Calculated properties

| Compound | System | Method | Bond length of the newly formed Ge–F bond in the product state [angstrom] | Bond length of the newly formed Ge–H bond in the product state [angstrom] |
|---|---|---|---|---|
| Ge(111), with one H on each top Ge atom | etch step (*Ge)3Ge(NH2) + HF(g) → (*Ge)2GeF(NH2) + *GeH (HF breaking the Ge-Ge back bond), 1.25 nm² cell | r²SCAN+rVV10 | 1.78 | 1.54 |